- FrAuS (Cmcm): PBEsol+SOC (remark: doubtful: it includes the strain energy of another functional's geometry) ΔEf -0.7 eV atom⁻¹